compound; case; method; remark; result
cassiterite (tin dioxide); Ru_{i}; G0W0 from r2SCAN + r2SCAN relaxation energies; "a lower state may be missing; less sure for a partly filled d or f shell; an unsure finite-size correction; the host's gap may be too narrow; a doubtful quasiparticle; not converged with the cell's size; not checked against measurements"; (3+/2+) thermodynamic transition level above the valence band edge 2.09 eV
a 4-layer stack of H-MoTe2 in AbA BcB CbC AcA stacking; sites lettered from the bottom, anions in capitals; rev-vdW-DF2; not checked against measurements; "site-averaged electrostatic potential difference φ_2 − φ_1 (layers indexed bottom to top) -45.4 mV; site-averaged electrostatic potential difference φ_3 − φ_2 (layers indexed bottom to top) 0.0 mV; site-averaged electrostatic potential difference φ_4 − φ_3 (layers indexed bottom to top) 45.4 mV"
HF2⁻ pathway for Si–O cleavage of the SiO_xN_y model cluster Si(NH2)(OH)2-OSiH3 in water; extra explicit waters: 3, etchant: 1 M, mechanism: associative; ωB97M-V/SMD//B3LYP-D4; "this method missed its lab check; probably overstates the barrier, as another protonated group would leave first"; "Gibbs energy of activation at 25 °C taken as the largest increase from the reactants or any preceding minimum 60.0 kJ/mol; log10(k_Eyring/s⁻¹) per bond at 25 °C with 1 mol/L etchant 2.3"
the transition state of the gas-phase oxidative addition Mo(CH2CHCH2)Cp(CO) + SiH2Cl2 → Mo(CH2CHCH2)(SiH2Cl)CpCl(CO); singlet path; ωB97X-D3(BJ); -; "abs(ν_imag) 121 cm^-1; C···Si separation in the additional bonding contact between the reactants 2.66 Å; Mayer bond order for the additional inter-reactant C-Si bond 0.17; Hirshfeld charge of the first reactant fragment 0.06 e"